Compound; Symmetry; System; Method; Result
ZrTiO4; P2/c; (001) surface, 7.7 Å film; PET-MAD-S 1.6 (machine-learned potential); surface energy 1.22 J/m²
InGaSb2; P3m1; -; PET-MAD-S 1.6 (machine-learned potential); formation energy -0.20 eV per atom